According to SevenNet-0 (machine-learned potential), hexagonal zinc telluride (P6_3mc) has a lowest zone-center optical phonon frequency (negative if imaginary) of 43.45 1/cm. According to PET-MAD-S 1.6 (machine-learned potential), tetragonal ordered Sn0.5Ge2.5N4 (I-4) has a lowest zone-center optical phonon frequency (negative if imaginary) of 116.7 1/cm.